{"compound": "amorphous SiO2 with 4.1 OH per nm²", "system": "surface O atom (bonded to Si; accepting an H bond from N, accepting an H bond from O; 0.4 Å below the adsorbate-free surface's top heavy atom) beside reacted Al(NMe2)3 (turned into C6H20AlN3 (with H2 from the slab, on O)), coverage 0.69 per nm²", "method": "r2SCAN on r2SCAN+rVV10 geometries", "remark": "one small patch, and a learned potential made the glass; the surface is metastable, as it has a lower form; other products may be lower", "atoms-in-molecules (AIM) charge on O in the ground state [e]": -1.54, "q_Bader(O) with the core hole (hole charge included) [e]": -0.86}
{"compound": "alpha-Al2O3", "space_group": "R-3c", "system": "C on Al's site next to C on O's site, charge -1", "method": "r²SCAN", "O Bader charge averaged over 2 atoms located 3.2 Å from the center of the defect [e]": -1.67, "Bader charge on a single O atom at 3.3 Å from the defect centre [e]": -1.64, "Bader charge on a single O atom at 3.4 Å from the defect centre [e]": -1.68, "Bader charge on a single Al atom at 3.4 Å from the defect centre [e]": 2.52}
{"compound": "OH-terminated m-HfO2(-111) (terminal OH: 2.3 nm⁻², bridging OH: 2.3 nm⁻²)", "system": "O atom (in C5H6HfO; bonded to H and Hf, and to Hf of the surface) of the adsorbed product of the step (O)2Hf(C5H5)(NMe2)* + H2O → (O)2Hf(C5H5)(OH)* + HNMe2 (earlier: HfCp(NMe2)3 binds at O-H and loses NMe2 as HNMe2, then the grafted group loses NMe2 as HNMe2 to another O-H), adsorbate coverage of 0.76 per nm²", "method": "r2SCAN on r2SCAN+rVV10 geometries", "remark": "the product may have lower forms", "atoms-in-molecules (AIM) charge on O in the ground state [e]": -1.31, "q_Bader(O) with the core hole (hole charge included) [e]": -0.82, "gain in QTAIM electron population of the adsorbate due to the core hole (exaggerates the charge transfer)": 0.25}